- Ba2CrNbO6 in P63/mmc: r2SCAN+U thermal pressure at 300 K (a) 4.2 MPa/K, thermal pressure at 300 K (b) 4.2 MPa/K, thermal pressure at 300 K (c) 3.9 MPa/K